1. a-SiBCN (8 at.% H, Si28B24N54C8H10 supercell), reaction Si-C + H2O → Si-OH + H-C of one molecule with one Si-C bond, for a representative 2.01 Å bond between the Si under attack (bound to 2 N, 2 C) and the leaving-group C (bound to 4 Si, at 91°, 115° and 117° to the bond): r2SCAN+rVV10 (remark: not checked against measurements; the glass is a bond-switching model; this glass's gap and easiest reactions may be those of defects) ΔE(free molecule + empty glass → pre-reaction complex) 3.79 eV
2. methylated silica glass (SiCOH) with three Si atoms for every two methyl groups (simulation cell Si27C18O45H54), reaction Si-O + NH3 → Si-NH2 + H-O of one molecule with one Si-O bond, at one 1.63 Å bond selected for a low product energy, attacked Si coordinated by 3 O and 1 C, leaving O by 2 Si, Si–O–Si angle 138°: r2SCAN+rVV10 (remark: not checked against measurements; the glass is a bond-switching model) ΔE(free molecule + empty glass → pre-reaction complex) 0.32 eV
3. hydrogenated amorphous SiC with 42 atomic percent hydrogen (simulated as Si40C44H60), reaction Si-Si + NH3 → Si-NH2 + H-Si of one molecule with one Si-Si bond, at one 2.39 Å bond picked for a low product, with the attacked Si bonded to 1 H, 2 C and 1 Si, and the leaving Si to 2 C and 2 Si at angles of 95°, 115° and 130° to the bond: PBE0-D3(BJ) on r2SCAN+rVV10 geometries (remark: not checked against measurements; the glass is a bond-switching model; other bonds change too) ΔE(free molecule + empty glass → pre-reaction complex) -0.13 eV
4. a-SiCN:H with 39 at.% H (modeled as Si36N22C28H54), reaction Si-H + H2 → Si-H + H2 of one molecule with one Si-H bond, at a representative 1.49 Å Si–H bond, with the attacked Si coordinated by 1 H, 1 N and 2 C, and the leaving H by 1 Si: r2SCAN on r2SCAN+rVV10 geometries (remark: not checked against measurements; the glass is a bond-switching model) ΔE(free molecule + empty glass → pre-reaction complex) 0.12 eV
5. carbon-bridged OSG (SiCOH) with bridging CH2:O = 1:3 (model Si32C16O48H32), reaction Si-C + HCl → Si-Cl + H-C of one molecule with one Si-C bond, one representative site, d(Si–C) = 1.84 Å, attacked Si bound to 3 O + 1 C, leaving C to 2 H + 2 Si, ∠Si–C–X = 105°, 106°, 132°: r2SCAN+rVV10 (remark: not checked against measurements; the glass is a bond-switching model) ΔE(free molecule + empty glass → pre-reaction complex) -0.36 eV
6. hydrogenated amorphous silicon carbonitride (SiCN:H) with 21% H (modelled as Si46N32C26H28), reaction Si-N + HF → Si-F + H-N of one molecule with one Si-N bond, at one 1.73 Å bond picked as typical, with the attacked Si bonded to 2 N and 2 C, and the leaving N to 3 Si at angles of 121° and 122° to the bond: r2SCAN on r2SCAN+rVV10 geometries (remark: not checked against measurements; the glass is a bond-switching model; this glass's gap and easiest reactions may be those of defects) ΔE(free molecule + empty glass → pre-reaction complex) -0.24 eV
7. SiO2 (amorphous, Si:OH = 6:1, model formula Si36O75H6), reaction Si-OH + HCl → Si-Cl + H2O of one molecule with one Si-OH bond, local geometry of one 1.61 Å bond selected for an energetically low transition state: target Si linked to 4 O, outgoing O to 1 H and 1 Si at 125° relative to the reacting bond: PBE0-D3(BJ) on r2SCAN+rVV10 geometries (remark: not checked against measurements; the glass is a bond-switching model) ΔE(free molecule + empty glass → pre-reaction complex) -0.26 eV
8. borophosphosilicate glass with three B and two P to 14 Si (modelled as Si28B6P4O75), reaction P=O + H2O → P(OH)-OH of one molecule with one P=O bond, at one 1.45 Å bond picked as typical, with the attacked P bonded to O at 1.45, O at 1.57, O at 1.57 and O at 1.58 Å, and the double bond's O to P at 1.45 Å, the 2nd of 2 such: PBE0-D3(BJ) on r2SCAN+rVV10 geometries (remark: not checked against measurements; the glass is a bond-switching model) ΔE(free molecule + empty glass → pre-reaction complex) -0.71 eV
9. a-SiOCN (11 at.% H, Si40O40N18C10H14 supercell), reaction Si-C + NH3 → Si-NH2 + H-C of one molecule with one Si-C bond, at one 1.98 Å bond picked for a low transition state and for a low product, with the attacked Si bonded to 2 O, 1 N and 1 C, and the leaving C to 2 H and 2 Si at angles of 97°, 109° and 140° to the bond: r2SCAN on r2SCAN+rVV10 geometries (remark: not checked against measurements; the glass is a bond-switching model; other bonds change too) ΔE(free molecule + empty glass → pre-reaction complex) -0.11 eV
10. SiO2 with an amorphous structure, reaction Si-O + CH3OH → Si-OCH3 + H-O of one molecule with one Si-O bond, for one 1.63 Å Si–O bond chosen for its low-energy transition state, attacked Si coordinated by 4 O, leaving O by 2 Si, Si–O–Si angle 125°: PBE0-D3(BJ) on r2SCAN+rVV10 geometries (remark: not checked against measurements; a learned potential made the glass) ΔE(free molecule + empty glass → pre-reaction complex) -0.18 eV
11. GeO2 with an amorphous structure, reaction Ge-O + H2O → Ge-OH + H-O of one molecule with one Ge-O bond, one site selected for a low-lying transition state and product, d(Ge–O) = 1.77 Å, ∠Ge–O–Ge = 114°, attacked Ge with 4 O neighbors, leaving O with 2 Ge: r2SCAN on r2SCAN+rVV10 geometries (remark: not checked against measurements; a learned potential made the glass) ΔE(free molecule + empty glass → pre-reaction complex) -0.43 eV
12. amorphous Si2N2O, reaction Si-O + HF → Si-F + H-O of one molecule with one Si-O bond, at one 1.64 Å bond picked as typical, with the attacked Si bonded to 1 O and 3 N, and the leaving O to 2 Si at an angle of 114° to the bond: PBE0-D3(BJ) on r2SCAN+rVV10 geometries (remark: not checked against measurements; a learned potential made the glass) ΔE(free molecule + empty glass → pre-reaction complex) -0.02 eV
13. amorphous Si44N62H26 (a model of SiN:H at 20 at.% H concentration), reaction Si-N + CH3OH → Si-OCH3 + H-N of one molecule with one Si-N bond, at one 1.79 Å bond picked for a low transition state and for a low product, with the attacked Si bonded to 1 H and 3 N, and the leaving N to 1 H and 2 Si at angles of 109° and 136° to the bond: PBE0-D3(BJ) on r2SCAN+rVV10 geometries (remark: not checked against measurements; the glass is a bond-switching model; includes a lasting rearrangement of the glass) ΔE(free molecule + empty glass → pre-reaction complex) 0.06 eV
14. Si4O5N2 with an amorphous structure, reaction Si-O + H2O → Si-OH + H-O of one molecule with one Si-O bond, for one representative 1.61 Å Si–O bond, attacked Si coordinated by 3 O and 1 N, leaving O by 2 Si, Si–O–Si angle 149°: PBE0-D3(BJ) on r2SCAN+rVV10 geometries (remark: not checked against measurements; a learned potential made the glass) ΔE(free molecule + empty glass → pre-reaction complex) -0.07 eV
15. amorphous hydrogenated silicon-rich nitride (SiN:H) with 13 atomic percent hydrogen (simulation cell Si52N56H16), reaction Si-N + NH3 → Si-NH2 + H-N of one molecule with one Si-N bond, at one 1.78 Å bond picked as typical, with the attacked Si bonded to 3 N and 1 Si, and the leaving N to 3 Si at angles of 116° and 122° to the bond: r2SCAN+rVV10 (remark: not checked against measurements; the glass is a bond-switching model) ΔE(free molecule + empty glass → pre-reaction complex) -0.62 eV
16. fluorosilicate glass (SiOF) with 7% F (modelled as Si36F8O68), reaction Si-O + NH3 → Si-NH2 + H-O of one molecule with one Si-O bond, at one 1.62 Å bond picked as typical, with the attacked Si bonded to 4 O, and the leaving O to 2 Si at an angle of 150° to the bond: rev-vdW-DF2 on r2SCAN+rVV10 geometries (remark: not checked against measurements; the glass is a bond-switching model) ΔE(free molecule + empty glass → pre-reaction complex) -0.32 eV
17. Ta2O5 with an amorphous structure, reaction Ta-O + H2 → Ta-H + H-O of one molecule with one Ta-O bond, for one 1.92 Å Ta–O bond chosen for its low-energy transition state, attacked Ta coordinated by 5 O, leaving O by 2 Ta, Ta–O–Ta angle 132°: PBE0-D3(BJ) on r2SCAN+rVV10 geometries (remark: not checked against measurements; a learned potential made the glass; the search is unsure in glasses with a metal) ΔE(free molecule + empty glass → pre-reaction complex) 0.05 eV
18. amorphous carbon-doped silicon oxide (SiCOH) with a methyl/Si molar ratio of one third (represented by Si30C10O55H30), reaction Si-O + H2O → Si-OH + H-O of one molecule with one Si-O bond, at one 1.63 Å bond selected for a low product energy, attacked Si coordinated by 3 O and 1 C, leaving O by 2 Si, Si–O–Si angle 151°: PBE0-D3(BJ) on r2SCAN+rVV10 geometries (remark: not checked against measurements; the glass is a bond-switching model) ΔE(free molecule + empty glass → pre-reaction complex) 0.10 eV
19. As2Se3 with an amorphous structure, reaction As-As + H2O → As-OH + H-As of one molecule with one As-As bond, at one 2.57 Å bond picked as typical, with the attacked As bonded to 2 Se and 1 As, and the leaving As to 2 Se and 1 As at angles of 96° and 97° to the bond: r2SCAN on r2SCAN+rVV10 geometries (remark: not checked against measurements; a learned potential made the glass) ΔE(free molecule + empty glass → pre-reaction complex) -0.05 eV
20. phosphosilicate glass (PSG) with P:Si = 1:8 (Si32P4O74 model), reaction Si-O + NH3 → Si-NH2 + H-O of one molecule with one Si-O bond, at a typical Si–O–Si linkage of 161°, breaking bond 1.6 Å, target Si bonded to 4 O, leaving O to 2 Si: PBE0-D3(BJ) on r2SCAN+rVV10 geometries (remark: not checked against measurements; the glass is a bond-switching model) ΔE(free molecule + empty glass → pre-reaction complex) -0.39 eV
21. organosilicate glass (SiCOH) with one methyl group to each Si (modelled as Si22C22O33H66), reaction Si-O + H2O → Si-OH + H-O of one molecule with one Si-O bond, at one 1.65 Å bond picked for a low transition state and for a low product, with the attacked Si bonded to 3 O and 1 C, and the leaving O to 2 Si at an angle of 128° to the bond: r2SCAN+rVV10 (remark: not checked against measurements; the glass is a bond-switching model) ΔE(free molecule + empty glass → pre-reaction complex) -0.45 eV
22. a-SiOₓ (x = 1.75, Si40O70 model), reaction Si-O + HF → Si-F + H-O of one molecule with one Si-O bond, at one Si–O–Si linkage of 139°, 1.63 Å breaking bond selected for a low-energy final state, target Si bonded to 4 O, leaving O to 2 Si: r2SCAN on r2SCAN+rVV10 geometries (remark: not checked against measurements; the glass is a bond-switching model) ΔE(free molecule + empty glass → pre-reaction complex) -0.34 eV